Relaxed structures from a DFT study of one He atom in amorphous In2O3

They can include metastable forms, forms that only their symmetry keeps from distorting, and reference structures, such as a clean host or a free molecule. Many lattices were held, and may come from another functional. Learned potentials proposed many of the starting structures, and made any amorphous part.

A cell of the film with one added He (1 He, 42 In and 63 O atoms), relaxed in r2SCAN+rVV10:
106
Lattice="11.0638 -0.0253 -0.0819 -0.0241 11.4041 -0.0858 -0.0819 -0.0889 11.0523" pbc="T T T"
In 1.196 0.389 0.024
In 9.024 1.551 -0.032
In 7.038 4.02 0.142
O 5.201 10.255 0.223
O 7.012 8.074 0.257
O 3.993 7.588 0.561
O 7.798 11.306 0.621
O 10.058 9.134 0.671
In 3.594 3.411 1.014
O 5.225 4.929 0.967
O 10.556 0.797 1.216
O 8.206 5.448 1.163
O 0.006 6.663 1.258
O 2.285 10.345 1.254
O 4.875 1.695 1.442
O 2.457 5.113 1.428
In 8.907 7.397 1.424
O 2.197 1.813 1.48
O 7.909 2.689 1.588
O 10.653 3.897 1.737
In 0.943 8.669 1.752
In 6.086 9.171 1.895
In 9.363 10.482 2.138
In 4.02 6.347 2.339
In 6.739 1.182 2.371
In 3.5 0.308 2.463
In 0.554 2.244 2.659
O 8.026 8.837 2.682
In 8.782 4.303 2.782
He 5.714 3.827 3.002
In 0.682 5.563 2.953
O 5.415 10.93 2.96
O 1.992 7.345 3.064
O 5.337 7.755 3.16
O 0.007 9.839 3.23
O 9.707 6.142 3.457
O 8.244 0.132 3.566
O 1.445 3.815 3.939
O 2.507 0.505 4.23
O 3.852 5.806 4.314
O 10.902 1.331 4.362
O 6.771 1.936 4.448
O 9.243 3.543 4.647
O 7.095 5.348 4.69
In 6.451 11.085 4.795
O 4.23 2.842 4.905
In 6.365 7.316 4.931
In 0.79 10.843 4.854
In 2.774 7.555 5.016
In 8.841 1.514 5.09
In 6.067 3.671 5.463
In 9.139 5.655 5.467
In 0.26 3.198 5.631
In 3.036 4.419 5.588
O 1.966 9.291 5.656
O 6.79 9.252 5.698
O 0.121 5.299 5.802
In 3.441 1.221 5.986
O 4.624 7.854 6.049
O 4.925 11.205 6.179
O 7.916 0.155 6.444
O 8.246 7.318 6.394
O 10.475 10.421 6.423
In 8.684 9.416 6.634
O 2.371 6.239 6.721
O 2.009 3.033 6.825
O 10.043 2.18 6.876
O 4.849 4.813 6.909
O 1.767 0.317 7.193
O 7.019 3.017 7.254
In 5.136 9.48 7.336
O 9.28 5.194 7.664
In 0.462 5.945 7.723
In 4.158 6.686 7.733
In 1.51 9.585 7.668
In 6.619 1.064 7.864
O 4.452 1.846 7.864
O 0.151 7.961 7.947
In 10.564 0.492 8.073
In 8.847 3.245 8.228
In 7.934 6.732 8.477
O 3.377 8.84 8.466
O 5.947 7.695 8.594
In 2.341 1.892 8.659
In 5.052 3.74 8.714
O 8.521 9.066 8.735
O 5.918 10.83 8.834
O 8.682 1.018 8.985
O 0.312 10.408 9.377
O 6.633 5.132 9.455
O 3.841 5.665 9.496
O 0.489 1.756 9.629
O 0.76 5.151 9.629
In 10.454 8.497 9.741
O 2.967 0.063 9.983
O 6.306 2.264 9.963
O 3.575 2.873 10.075
O 9.269 6.752 10.105
In 7.135 9.768 10.161
O 8.979 3.463 10.277
In 4.847 0.817 10.426
In 5.509 6.596 10.555
In 3.27 9.357 10.574
In 2.194 6.205 10.712
O 1.451 8.169 10.689
In 10.217 5.01 10.931

A cell of the film with one added He (1 He, 42 In and 63 O atoms), relaxed in r2SCAN+rVV10:
106
Lattice="11.0638 -0.0253 -0.0819 -0.0241 11.4041 -0.0858 -0.0819 -0.0889 11.0523" pbc="T T T"
In 10.32 5.094 -0.105
In 1.231 0.385 0.028
In 9.07 1.548 -0.031
In 7.072 4.006 0.155
O 5.245 10.241 0.208
O 7.049 8.067 0.26
O 4.026 7.575 0.585
O 7.834 11.303 0.611
O 10.098 9.132 0.681
In 3.642 3.409 1.02
O 5.282 4.884 1.049
O 10.595 0.794 1.221
O 8.255 5.442 1.155
O 0.046 6.658 1.256
O 2.326 10.35 1.258
O 4.911 1.688 1.427
O 2.498 5.106 1.439
In 8.94 7.397 1.429
O 2.229 1.823 1.472
O 7.954 2.683 1.587
O 10.677 3.89 1.754
In 0.978 8.668 1.764
In 6.132 9.168 1.9
In 9.396 10.487 2.145
In 6.774 1.179 2.358
In 4.061 6.326 2.367
In 3.526 0.335 2.464
In 0.592 2.239 2.671
O 8.072 8.846 2.68
In 8.794 4.307 2.796
O 5.448 10.938 2.939
In 0.708 5.556 2.953
O 2.006 7.332 3.088
O 5.433 7.7 3.131
O 0.045 9.85 3.232
O 9.735 6.146 3.458
O 8.264 0.129 3.575
He 3.538 9.447 3.63
O 1.472 3.817 3.952
O 2.491 0.542 4.211
O 3.867 5.818 4.344
O 10.911 1.337 4.369
O 6.792 1.954 4.418
O 9.264 3.552 4.662
O 7.123 5.346 4.662
In 6.441 11.11 4.801
O 4.253 2.85 4.873
In 6.378 7.312 4.947
In 0.802 10.848 4.872
In 8.858 1.518 5.089
In 2.738 7.519 5.065
In 6.089 3.678 5.427
In 9.165 5.669 5.466
In 0.279 3.205 5.633
In 3.062 4.411 5.598
O 1.938 9.268 5.68
O 6.792 9.266 5.699
O 0.147 5.307 5.816
In 3.446 1.237 5.97
O 4.625 7.845 6.053
O 4.827 11.131 6.081
O 7.897 0.179 6.442
O 8.243 7.32 6.388
O 10.457 10.442 6.416
In 8.68 9.429 6.633
O 2.044 3.007 6.815
O 2.394 6.213 6.768
O 10.065 2.189 6.883
O 4.877 4.81 6.906
O 1.768 0.309 7.196
O 7.049 3.041 7.246
In 5.136 9.49 7.318
O 9.305 5.22 7.669
In 0.474 5.946 7.746
In 1.538 9.582 7.692
O 4.499 1.825 7.843
In 4.192 6.681 7.754
In 6.699 1.095 7.924
O 0.17 7.964 7.959
In 10.607 0.499 8.07
In 8.881 3.271 8.222
In 7.956 6.747 8.488
O 3.403 8.831 8.477
O 5.971 7.689 8.609
In 2.384 1.879 8.661
In 5.093 3.73 8.7
O 8.54 9.061 8.733
O 5.941 10.829 8.806
O 8.724 1.012 8.987
O 0.336 10.408 9.383
O 6.656 5.122 9.476
O 3.876 5.656 9.522
O 0.531 1.756 9.632
O 0.784 5.143 9.645
In 10.478 8.5 9.752
O 2.996 0.051 9.975
O 6.348 2.246 9.958
O 3.627 2.86 10.072
O 9.299 6.753 10.109
In 7.147 9.761 10.153
O 9.012 3.457 10.272
In 4.874 0.807 10.42
In 5.541 6.587 10.579
In 3.305 9.345 10.586
In 2.217 6.2 10.73
O 1.486 8.169 10.698

A cell of the film with one added He (1 He, 42 In and 63 O atoms), relaxed in r2SCAN+rVV10:
106
Lattice="11.0638 -0.0253 -0.0819 -0.0241 11.4041 -0.0858 -0.0819 -0.0889 11.0523" pbc="T T T"
In 1.161 0.399 0.015
In 8.996 1.557 -0.047
In 7.001 4.018 0.139
O 5.172 10.254 0.199
O 6.975 8.078 0.255
O 3.96 7.583 0.564
O 7.763 11.311 0.604
O 10.024 9.141 0.666
In 3.572 3.414 1.021
O 5.212 4.899 1.039
O 8.185 5.451 1.136
O 10.522 0.805 1.205
O -0.023 6.67 1.242
O 2.257 10.353 1.243
O 4.838 1.689 1.421
O 2.429 5.117 1.426
In 8.87 7.405 1.408
O 2.162 1.823 1.467
O 7.882 2.691 1.571
O 10.613 3.901 1.731
In 0.909 8.682 1.746
In 6.053 9.181 1.89
In 9.321 10.495 2.129
In 6.699 1.192 2.349
In 3.998 6.341 2.343
In 3.456 0.318 2.459
In 0.521 2.251 2.653
O 7.995 8.841 2.675
In 8.731 4.312 2.773
In 0.642 5.569 2.939
O 5.37 10.94 2.94
O 1.946 7.355 3.064
O 5.288 7.779 3.162
O -0.02 9.875 3.209
O 9.665 6.141 3.445
O 8.191 0.137 3.56
O 1.401 3.831 3.936
O 2.436 0.554 4.207
O 3.815 5.829 4.318
O 10.846 1.349 4.353
O 6.719 1.966 4.405
O 9.192 3.557 4.643
O 7.049 5.365 4.64
In 6.377 11.12 4.789
O 4.177 2.869 4.863
In 6.329 7.339 4.924
In 0.744 10.866 4.852
In 2.745 7.581 5.007
In 8.788 1.53 5.074
He 10.634 7.993 5.097
In 6.012 3.698 5.409
In 9.087 5.662 5.456
In 0.214 3.209 5.621
In 2.986 4.44 5.577
O 1.927 9.314 5.65
O 6.736 9.285 5.691
O 0.07 5.303 5.807
In 3.385 1.254 5.964
O 4.589 7.859 6.051
O 4.799 11.177 6.11
O 7.843 0.192 6.429
O 8.178 7.33 6.373
O 10.41 10.443 6.409
In 8.619 9.445 6.628
O 2.326 6.259 6.715
O 1.977 3.033 6.807
O 9.997 2.197 6.868
O 4.802 4.825 6.893
O 1.704 0.332 7.185
O 6.975 3.05 7.226
In 5.076 9.505 7.316
O 9.23 5.226 7.656
In 0.42 5.964 7.719
In 4.114 6.696 7.734
In 1.472 9.6 7.663
O 4.421 1.848 7.842
In 6.614 1.103 7.895
O 0.112 7.98 7.943
In 10.537 0.512 8.059
In 8.806 3.276 8.206
In 7.887 6.755 8.47
O 3.335 8.846 8.46
O 5.902 7.705 8.602
In 2.311 1.902 8.653
In 5.017 3.748 8.69
O 8.474 9.074 8.724
O 5.876 10.844 8.803
O 8.65 1.024 8.972
O 0.271 10.421 9.37
O 6.585 5.133 9.46
O 3.803 5.669 9.501
O 0.459 1.771 9.622
O 0.717 5.161 9.621
In 10.415 8.511 9.735
O 6.277 2.261 9.945
O 2.927 0.066 9.965
O 3.554 2.878 10.071
O 9.23 6.766 10.094
In 7.078 9.77 10.144
O 8.941 3.468 10.256
In 4.804 0.822 10.409
In 5.472 6.601 10.555
In 3.235 9.358 10.567
In 2.149 6.209 10.716
O 1.418 8.178 10.682
In 10.171 5.016 10.924

A cell of the film with one added He (1 He, 42 In and 63 O atoms), relaxed in r2SCAN+rVV10:
106
Lattice="11.0822 0.0886 -0.5153 0.0852 11.2186 0.0226 -0.5166 0.017 11.3726" pbc="T T T"
O 10.6 7.633 -0.193
O 4.688 11.219 0.114
O 7.709 6.318 0.191
O 9.92 4.338 0.316
In 0.436 5.508 0.332
In 5.887 1.466 0.731
O 9.538 1.598 0.708
O 6.99 3.301 0.652
O 1.751 3.685 0.812
O 10.611 10.171 0.963
O 4.557 5.495 1.157
O 4.674 8.665 1.212
In 3.179 10.274 1.155
In 8.589 10.846 1.21
O 1.823 8.74 1.405
O 7.433 9.038 1.384
In 3.217 7.106 1.599
O 1.968 0.907 1.709
In 8.931 3.383 1.867
In 7.766 7.059 2.145
In 5.781 4.244 2.186
O 6.837 0.372 2.342
O 1.215 6.131 2.285
O 4.858 2.382 2.368
In 0.122 8.113 2.449
In 0.04 0.719 2.558
O 7.726 5.039 2.731
O 10.919 2.776 2.843
O 9.657 7.323 2.913
In 5.882 9.595 2.864
In 1.274 4.186 3.002
O 3.931 10.518 3.165
O 9.567 11.165 3.203
In 3.273 1.406 3.303
O 6.421 7.635 3.699
O 3.43 7.655 3.662
O 8.369 2.821 3.847
O 2.75 3.324 4.2
O 5.452 4.689 4.177
In 7.789 0.798 4.269
O 1.333 0.103 4.429
O 0.713 8.587 4.528
In 2.687 9.409 4.544
O 6.705 10.211 4.713
In 4.709 6.565 4.798
In 10.531 6.893 4.776
In 10.715 10.423 4.838
In 10.273 2.866 4.945
In 7.613 4.658 4.893
O 0.328 4.833 5.001
O 3.974 1.127 5.263
In 4.912 3.018 5.353
O 8.561 6.379 5.552
In 7.462 8.308 5.581
O 9.596 0.901 5.733
O 9.507 8.909 5.651
O 6.579 1.683 5.757
In 2.03 4.161 6.158
O 3.391 5.726 6.224
In 5.474 11.025 6.313
In 2.175 0.791 6.39
O 9.011 3.764 6.412
O 5.738 7.361 6.374
O 3.452 10.027 6.432
O 6.273 4.303 6.548
O 0.883 2.441 6.623
He 2.264 7.864 6.862
O 3.703 3.13 7.082
O 0.046 6.646 7.324
O 6.88 9.665 7.282
O 0.664 10.506 7.335
In 7.229 2.768 7.62
In 9.39 5.433 7.631
In 10.249 8.641 7.571
In 10.377 0.824 7.756
In 4.662 5.044 7.817
O 5.711 0.773 8.168
O 8.717 7.322 8.272
In 5.677 8.147 8.264
O 2.556 0.797 8.458
O 8.498 1.458 8.631
In 2.409 9.981 8.79
In 4.171 1.98 8.867
O 9.681 10.193 8.946
O 2.848 4.982 8.965
In 1.369 6.399 9.018
In 7.5 10.871 8.983
O 5.619 3.445 9.093
O 8.221 4.195 9.091
O 5.715 6.253 9.139
O 0.953 8.454 9.274
O 4.15 9.035 9.358
O -0.22 5.176 9.649
O 6.924 8.951 9.845
O -0.04 1.935 9.857
In 9.347 2.784 10.245
In 8.249 7.458 10.254
In 6.616 4.746 10.374
O 1.544 10.752 10.707
O 3.48 2.557 10.791
O 6.735 0.167 10.927
In -0.034 9.405 11.041
In 1.586 1.697 11.075
In 2.903 4.562 11.053
O 1.839 6.403 11.135
In 5.378 9.545 11.089

A cell of the film with one added He (1 He, 42 In and 63 O atoms), relaxed in r2SCAN+rVV10:
106
Lattice="11.0822 0.0886 -0.5153 0.0852 11.2186 0.0226 -0.5166 0.017 11.3726" pbc="T T T"
O 10.578 7.635 -0.22
O 4.67 11.226 0.137
O 7.729 6.294 0.198
O 9.952 4.32 0.333
In 0.431 5.519 0.287
In 5.883 1.463 0.737
O 9.501 1.592 0.731
O 6.979 3.303 0.657
O 1.755 3.68 0.782
O 10.592 10.173 0.957
O 4.554 5.509 1.185
O 4.658 8.669 1.225
In 3.164 10.272 1.174
In 8.57 10.836 1.224
O 1.8 8.744 1.409
O 7.406 9.037 1.391
In 3.194 7.11 1.603
O 1.96 0.911 1.716
In 8.919 3.387 1.877
In 7.748 7.061 2.138
In 5.764 4.238 2.199
O 1.19 6.128 2.263
O 6.824 0.37 2.361
O 4.855 2.371 2.38
In 0.094 8.101 2.425
In 0.028 0.708 2.555
O 7.712 5.039 2.733
O 10.902 2.764 2.833
In 1.247 4.173 2.949
O 9.633 7.335 2.911
In 5.864 9.593 2.877
O 3.911 10.511 3.193
O 9.551 11.17 3.212
In 3.264 1.399 3.319
O 3.415 7.65 3.66
O 6.417 7.631 3.712
O 8.35 2.824 3.864
O 2.75 3.342 4.152
O 5.435 4.686 4.19
In 7.773 0.796 4.29
O 1.321 0.094 4.431
O 0.69 8.585 4.513
In 2.66 9.382 4.564
O 6.683 10.21 4.727
In 4.697 6.572 4.798
In 10.549 6.904 4.759
In 10.7 10.425 4.835
In 10.272 2.865 4.934
In 7.623 4.686 4.883
O 0.315 4.843 4.957
O 3.958 1.127 5.294
In 4.935 3.002 5.368
O 8.59 6.384 5.555
In 7.466 8.298 5.59
O 9.586 0.911 5.746
O 9.5 8.918 5.654
O 6.576 1.663 5.819
In 2.051 4.197 6.067
O 3.355 5.802 6.251
In 5.449 10.996 6.33
In 2.139 0.783 6.39
O 9.036 3.777 6.416
O 5.742 7.332 6.385
O 0.917 2.475 6.54
O 6.302 4.319 6.527
O 3.409 9.985 6.461
O 3.712 3.201 7.079
O 0.112 6.676 7.296
O 6.884 9.64 7.279
O 0.647 10.512 7.33
In 7.3 2.825 7.604
In 9.453 5.443 7.625
In 10.277 8.641 7.558
In 10.329 0.777 7.783
In 4.718 5.088 7.789
O 5.598 0.634 8.221
O 8.768 7.318 8.264
In 5.66 8.155 8.264
O 2.536 0.82 8.455
O 8.453 1.446 8.641
In 4.177 1.999 8.839
He 1.483 3.269 8.777
In 2.427 9.99 8.774
O 9.665 10.182 8.941
O 3.025 5.143 9.043
In 1.453 6.443 8.989
In 7.463 10.864 8.989
O 5.677 3.418 9.054
O 8.281 4.203 9.107
O 5.863 6.25 9.098
O 0.969 8.473 9.267
O 4.13 8.995 9.38
O -0.128 5.176 9.599
O -0.086 1.838 9.917
O 6.908 8.952 9.854
In 8.218 7.436 10.221
In 9.33 2.748 10.278
In 6.637 4.723 10.369
O 1.556 10.74 10.709
O 3.483 2.574 10.765
O 6.719 0.163 10.943
In -0.039 9.408 11.034
In 1.603 1.682 11.07
In 2.917 4.583 11.071
O 1.83 6.419 11.142
In 5.358 9.55 11.096

A cell of the film with one added He (1 He, 42 In and 63 O atoms), relaxed in r2SCAN+rVV10:
106
Lattice="11.0822 0.0886 -0.5153 0.0852 11.2186 0.0226 -0.5166 0.017 11.3726" pbc="T T T"
O 10.567 7.629 -0.207
O 4.676 11.223 0.14
O 7.647 6.331 0.186
O 9.875 4.358 0.294
In 0.411 5.513 0.309
In 5.877 1.471 0.743
O 9.534 1.605 0.703
O 6.975 3.306 0.665
O 1.704 3.66 0.804
O 10.601 10.174 0.948
O 4.661 8.664 1.222
In 3.168 10.262 1.169
In 8.582 10.846 1.205
O 4.454 5.439 1.266
O 1.8 8.736 1.404
O 7.418 9.044 1.382
In 3.18 7.103 1.62
O 1.968 0.899 1.71
In 8.925 3.386 1.867
In 7.752 7.062 2.141
In 5.773 4.235 2.211
O 6.837 0.371 2.343
O 1.176 6.126 2.278
O 4.862 2.365 2.407
In 0.094 8.114 2.434
In 0.036 0.719 2.548
O 7.717 5.042 2.734
O 10.912 2.775 2.834
O 9.635 7.341 2.918
In 5.87 9.594 2.868
In 1.274 4.18 2.985
O 3.914 10.503 3.191
O 9.564 11.17 3.195
In 3.262 1.388 3.322
O 3.404 7.645 3.674
O 6.413 7.634 3.696
O 8.365 2.824 3.846
O 2.75 3.325 4.197
O 5.443 4.695 4.198
In 7.785 0.8 4.265
O 1.332 0.108 4.435
O 0.695 8.592 4.516
In 2.671 9.387 4.576
O 6.698 10.212 4.713
In 4.693 6.569 4.806
In 10.544 6.898 4.765
In 10.708 10.428 4.83
In 10.278 2.871 4.939
In 7.617 4.667 4.895
O 0.329 4.837 4.981
O 3.962 1.115 5.294
In 4.918 3.004 5.354
O 8.578 6.381 5.554
In 7.472 8.31 5.568
O 9.509 8.915 5.65
O 9.598 0.909 5.729
O 6.578 1.673 5.761
In 2.038 4.19 6.133
O 3.361 5.793 6.275
In 5.472 11.017 6.321
In 2.152 0.798 6.399
O 9.019 3.768 6.405
O 5.74 7.385 6.355
O 6.284 4.293 6.541
O 3.423 9.992 6.469
O 0.894 2.469 6.613
O 3.707 3.171 7.081
O 0.098 6.66 7.301
O 6.895 9.674 7.278
O 0.661 10.513 7.327
In 7.242 2.768 7.615
In 9.415 5.433 7.622
In 10.279 8.64 7.558
In 10.365 0.812 7.757
In 4.698 5.062 7.814
O 5.697 0.766 8.171
In 5.688 8.162 8.248
O 8.768 7.323 8.27
O 2.556 0.806 8.464
O 8.496 1.452 8.632
In 2.425 9.972 8.755
In 4.17 2 8.859
O 9.69 10.191 8.935
O 2.949 5.041 9.036
O 5.911 6.239 9.032
In 1.414 6.399 8.999
In 7.499 10.873 8.986
O 5.638 3.442 9.092
O 8.254 4.18 9.078
O 0.978 8.45 9.264
O 4.174 9.059 9.347
O -0.175 5.159 9.617
O 6.923 8.962 9.848
O -0.033 1.919 9.85
In 9.365 2.775 10.245
In 8.214 7.435 10.227
In 6.659 4.722 10.369
He 4.321 6.968 10.717
O 1.554 10.729 10.701
O 3.479 2.553 10.798
O 6.724 0.177 10.928
In -0.036 9.392 11.028
In 1.597 1.659 11.059
In 2.867 4.544 11.095
O 1.812 6.399 11.147
In 5.376 9.563 11.095

A cell of the film with one added He (1 He, 42 In and 63 O atoms), relaxed in r2SCAN+rVV10:
106
Lattice="11.0822 0.0886 -0.5153 0.0852 11.2186 0.0226 -0.5166 0.017 11.3726" pbc="T T T"
O 10.608 7.629 -0.21
O 4.712 11.147 0.144
O 7.825 6.28 0.226
In 0.461 5.508 0.326
O 10.06 4.28 0.426
O 5.115 5.179 0.51
In 5.892 1.414 0.718
O 9.545 1.565 0.736
O 7.109 3.162 0.673
O 1.815 3.698 0.828
O 10.562 10.154 0.986
O 4.622 8.615 1.226
In 3.162 10.293 1.156
In 8.559 10.839 1.245
O 1.765 8.795 1.417
O 7.384 9.028 1.417
In 3.092 7.179 1.588
O 1.938 0.903 1.725
In 8.942 3.355 1.904
In 5.808 4.146 2.136
In 7.789 7.059 2.158
O 4.822 2.336 2.344
O 1.227 6.139 2.287
He 5.302 6.555 2.258
O 6.818 0.365 2.384
In 0.066 8.126 2.439
In 0.018 0.7 2.583
O 7.7 5.027 2.731
O 10.901 2.746 2.893
O 9.668 7.28 2.928
In 5.868 9.601 2.902
In 1.226 4.17 2.995
O 3.9 10.489 3.182
O 9.537 11.167 3.237
In 3.243 1.39 3.319
O 3.438 7.62 3.642
O 6.486 7.667 3.764
O 8.342 2.831 3.898
O 5.377 4.687 4.096
O 2.721 3.317 4.193
In 7.759 0.807 4.326
O 1.314 0.091 4.444
O 0.694 8.586 4.515
In 2.665 9.364 4.564
In 4.707 6.56 4.829
In 10.547 6.902 4.793
O 6.671 10.237 4.753
In 7.604 4.691 4.877
In 10.694 10.43 4.854
In 10.253 2.876 4.986
O 0.311 4.834 5
O 3.955 1.107 5.277
In 4.911 3.008 5.331
O 8.585 6.371 5.574
In 7.472 8.311 5.62
O 9.504 8.907 5.648
O 9.573 0.916 5.764
O 6.551 1.691 5.851
In 2.022 4.181 6.154
O 3.34 5.792 6.245
In 5.442 11.006 6.348
In 2.132 0.788 6.378
O 5.73 7.367 6.387
O 8.999 3.782 6.467
O 6.245 4.355 6.49
O 3.393 9.975 6.458
O 0.876 2.462 6.633
O 3.705 3.155 7.049
O 0.099 6.696 7.318
O 6.889 9.65 7.296
O 0.598 10.485 7.36
In 10.287 8.686 7.563
In 7.247 2.895 7.652
In 9.401 5.458 7.66
In 10.323 0.841 7.794
In 4.647 5.063 7.8
O 8.753 7.361 8.239
O 5.564 0.598 8.253
In 5.646 8.165 8.27
O 2.492 0.8 8.429
O 8.414 1.485 8.652
In 4.138 1.965 8.825
In 2.41 9.985 8.784
O 2.801 4.954 8.904
In 1.415 6.444 9
O 9.658 10.222 8.953
In 7.46 10.863 9.002
O 5.595 3.435 9.063
O 5.711 6.265 9.111
O 8.163 4.289 9.193
O 0.962 8.465 9.316
O 4.105 8.981 9.392
O -0.182 5.237 9.649
O -0.127 1.969 9.891
O 6.92 8.909 9.863
In 8.252 7.384 10.206
In 9.235 2.8 10.296
In 6.368 4.784 10.507
O 3.432 2.451 10.748
O 1.517 10.771 10.712
O 6.737 0.126 10.95
In 2.919 4.482 10.966
In -0.08 9.439 11.045
In 1.51 1.705 11.086
In 5.369 9.47 11.11
O 1.936 6.36 11.168

A cell of the film with one added He (1 He, 42 In and 63 O atoms), relaxed in r2SCAN+rVV10:
106
Lattice="11.0822 0.0886 -0.5153 0.0852 11.2186 0.0226 -0.5166 0.017 11.3726" pbc="T T T"
O 10.617 7.64 -0.217
O 4.689 11.237 0.123
O 7.75 6.313 0.183
O 9.975 4.321 0.346
In 0.456 5.518 0.301
O 6.993 3.308 0.65
In 5.887 1.477 0.74
O 9.529 1.592 0.706
O 1.773 3.687 0.798
O 10.613 10.168 0.957
O 4.61 5.522 1.113
O 4.685 8.685 1.205
In 3.179 10.287 1.152
In 8.587 10.845 1.215
O 1.832 8.743 1.391
O 7.428 9.045 1.391
In 3.241 7.129 1.566
O 1.964 0.913 1.705
In 8.92 3.376 1.869
In 7.773 7.067 2.134
In 5.79 4.26 2.187
O 1.213 6.119 2.263
O 6.833 0.379 2.35
O 4.855 2.403 2.385
In 0.132 8.097 2.426
In 0.038 0.704 2.551
O 7.731 5.048 2.727
O 10.878 2.746 2.849
O 9.661 7.331 2.904
In 5.876 9.594 2.872
In 1.204 4.154 2.969
O 3.924 10.523 3.17
O 9.561 11.165 3.202
In 3.271 1.397 3.311
He 3.335 5.268 3.286
O 3.482 7.689 3.641
O 6.444 7.636 3.71
O 8.348 2.829 3.858
O 2.659 3.251 4.202
O 5.457 4.694 4.187
In 7.785 0.799 4.279
O 1.333 0.097 4.433
O 0.716 8.583 4.509
In 2.686 9.393 4.557
O 6.698 10.212 4.721
In 4.736 6.6 4.817
In 10.552 6.903 4.761
In 10.717 10.426 4.829
In 7.621 4.677 4.889
In 10.267 2.865 4.95
O 0.315 4.828 4.982
O 3.984 1.108 5.282
In 4.941 3 5.352
O 8.591 6.381 5.554
In 7.485 8.312 5.59
O 9.518 8.916 5.644
O 9.593 0.906 5.733
O 6.589 1.674 5.793
In 2.032 4.17 6.13
O 3.37 5.773 6.221
In 5.472 11.01 6.332
In 2.163 0.806 6.378
O 9.02 3.773 6.421
O 5.78 7.339 6.399
O 6.287 4.315 6.541
O 3.43 9.985 6.458
O 0.875 2.456 6.64
O 3.713 3.156 7.06
O 0.098 6.679 7.297
O 6.896 9.66 7.284
O 0.656 10.513 7.327
In 7.266 2.804 7.62
In 9.421 5.451 7.62
In 10.286 8.662 7.556
In 10.383 0.837 7.756
In 4.673 5.061 7.795
O 5.679 0.721 8.195
O 8.752 7.339 8.254
In 5.683 8.156 8.275
O 2.559 0.809 8.439
O 8.497 1.468 8.635
In 2.432 9.983 8.755
In 4.178 1.991 8.85
O 9.693 10.205 8.938
O 2.881 4.988 8.961
In 1.419 6.421 8.983
In 7.506 10.878 8.985
O 5.645 3.441 9.071
O 8.248 4.221 9.109
O 5.724 6.255 9.139
O 0.981 8.466 9.264
O 4.159 9.036 9.37
O -0.177 5.197 9.618
O -0.037 1.943 9.86
O 6.938 8.956 9.851
In 8.267 7.457 10.231
In 9.35 2.784 10.257
In 6.611 4.753 10.371
O 1.56 10.762 10.693
O 3.496 2.564 10.78
O 6.735 0.171 10.933
In 2.926 4.571 11.043
In -0.021 9.419 11.029
In 1.598 1.706 11.069
O 1.862 6.412 11.119
In 5.388 9.569 11.086
